- SbBO3 [P-1, triclinic], 2D sheet, 1 layer: HSE06+BSE binding energy of the lowest direct exciton 1.635 eV, energy of the lowest bright exciton 3.735 eV
- Pb6S2Se3Te [P-3m1, trigonal], S_{i}× defect, 36-atom cell: DFT-HSE06 largest shift of a host atom 0.938 Å
- BiSc4As2 [P21/m, monoclinic]: DFT-r2SCAN density of states within about 0.4 eV of the Fermi level 0.584 states/eV per atom
- SrAg2Te2 [P-3m1], (11-20) surface, 13.9 Å film: DFT-PBEsol electron affinity 3.2 eV
- Hg11LiSe6Te6 [Cm, monoclinic], close pair: DFT-HSE06 (remark: doubtful: it includes the strain energy of another functional's geometry) interaction energy of the pair (negative for attraction) 0.267 eV
- ZnCa2NAs [P21/m, monoclinic], (100) face, 12.7 Å film: DFT-HSE06 calculated smallest direct gap 1.145 eV
- K3H2F [I4/mmm, tetragonal], v_{H}× defect, 30-atom cell, from the pure elements: DFT-r2SCAN defect formation energy 1.2 eV
- ordered In0.5Al0.5N [Pna21, orthorhombic], (010) face, 13.3 Å film: DFT-HSE06 electron affinity 3.7 eV
- Ni3PtCo2 [Amm2, orthorhombic], (010) face, 3.9 Å film: optPBE-vdW net moment 1.1 μB/atom
- Al3GaIn2As6 [P31m, trigonal]: DFT-HSE06 calculated widest gap near the Fermi level 1.714 eV, calculated gap between filled and empty levels 1.714 eV
- Ti3Ni4 [R-3], Rh substituting for Ni (14-fold site), 1 in 16: AM05 (remark: doubtful: it includes the strain energy of another functional's geometry) substitution energy -0.9 eV
- Pd3Al [I4/mcm], (101) surface, 6.7 Å film: DFT-PBEsol surface energy 1.7 J/m2
- Zr5AlSn2 [C2/c], neutral Al vacancy, 32-atom cell: DFT-r2SCAN density of states within about 0.4 eV of the Fermi level 0.987 states/eV per atom
- VMn2Zn [P4/mmm]: DFT (LDA) (remark: doubtful) density of states within about 0.2 eV of the Fermi level 0.500 states/eV per atom, mean Fermi velocity 2.282 10⁵ m/s, spin polarisation near the Fermi level -53.29 %, largest spin moment on one atom 1.696 μB
- Rb2KOCl [Cmcm], (110) surface, 15.8 Å film: DFT-PBEsol calculated band gap 0.9 eV
- Mg3MoO6 [R-3], neutral H interstitial, 40-atom cell, from the pure elements: DFT (LDA) (remark: doubtful: it includes the strain energy of another functional's geometry) defect formation energy 0.2 eV